Computed values

When a substitutional Si impurity at the Al site neighboring a substitutional C impurity at the O site in alpha-Al2O3 in R-3c (most stable geometry for each charge state) is calculated with HSE (remark: not checked against measurements), the relaxation volume for q = -1, EF at the VBM is 4.9 Å³, the ΔV_rel (q = -1, EF = EC) is -3.3 Å³, the biaxial strain coefficient of the formation energy ((001) plane, tensile strain positive) in charge state -1, Fermi energy at the valence-band maximum is -219 meV/%, the strain derivative of the defect formation energy for uniaxial stress along [100] (tensile strain positive), charge state -1, EF at the VBM, minimum over defect orientations is -90 meV/% and the strain coefficient of the formation energy (tension positive) for uniaxial loading along [100] with free lateral relaxation, most positive over orientations, charge -1, Fermi level at EV is -57 meV/%.